First-principles data

Q: What does r2SCAN+rVV10 give for monoclinic CdHg2S3 (Cc, No. 9)?
A: The electric field gradient (EFG) V_zz at cadmium nuclei is -0.32 ×10²¹ V/m² and the electric field gradient asymmetry η at the cadmium nucleus is 0.45.

Q: What does r2SCAN+rVV10 give for monoclinic Au2F8Mg (C2/m, No. 12)?
A: The electric field gradient (EFG) V_zz at magnesium nuclei is -1.01 ×10²¹ V/m², the electric field gradient asymmetry η at the magnesium nucleus is 0.95, the abs(C_Q) for Mg is 4.85 MHz and the highest-frequency Mg NQR line is 1.29 MHz.

Q: What does r2SCAN+U give for monoclinic Fe2O12Se4Zn (Pc, No. 7)?
A: The electric field gradient (EFG) V_zz at zinc nuclei is 4.04 ×10²¹ V/m², the electric field gradient asymmetry η at the zinc nucleus is 0.36, the abs(C_Q) for Zn is 11.9 MHz and the highest-frequency Zn NQR line is 3.49 MHz.

Q: What does r2SCAN give for NpFe4P12 (Im-3)?
A: The electric field gradient (EFG) V_zz at neptunium nuclei is 0.00 ×10²¹ V/m², the electric field gradient (EFG) V_zz at iron nuclei is 2.17 ×10²¹ V/m², the electric field gradient asymmetry η at the iron nucleus is 0.00, the electric field gradient (EFG) V_zz at phosphorus nuclei is -6.06 ×10²¹ V/m² and the electric field gradient asymmetry η at the phosphorus nucleus is 0.47.